Y5Al3O12 (space group P-1), on the lattice of Al3In5O12 by PBE0@PBE => calculated smallest direct gap 8.061 eV
Bi2Se2Te, sheet, +1.5% biaxial strain in its plane by r2SCAN => IP 6.28 eV